With rVV10, we obtain for monoclinic Pt2ZrTiS4Se4 [C2/m] (in the unit cell of Hf2ZrTiS4Se4) (remark: without LO-TO splitting) a highest zone-center phonon frequency of 285 cm⁻¹.
Calculations on rhombohedral La2NCl [R-3m] (in the unit cell of La2CCl) with HSE03+SOC yield a calculated band gap of 0.00 eV.
With EAM (force field), we obtain for trigonal Ti2AgAl3 [P3m1] a bulk modulus of 81 GPa.
With DFT (PBEsol), we obtain for tetragonal Ir5CuAl4 [P4/mmm] (in the unit cell of Ni5CuAl4) a resistivity at 300 K of 4.5 μΩ cm.
Calculations on hexagonal MgTi4SnC2 [P-6m2] with PET-OMat-S (machine-learned potential) yield a lowest optical phonon at the zone centre (negative if imaginary) of 71.92 cm⁻¹.
With PET-OMAD-S (machine-learned potential), we obtain for trigonal Hg2Zn4Se3Te3 [P3m1] a volume of 27.2 Å³ per atom.
With HSE06 hybrid DFT, we obtain for tetragonal Sr2LaNi [P4mm] a calculated band gap of 0.00 eV.
With r2SCAN+rVV10, we obtain for tetragonal HfAlS [P4/nmm] (in the unit cell of HfGaS) a density of states within about 0.2 eV of the Fermi level of 0.299 states/eV per atom.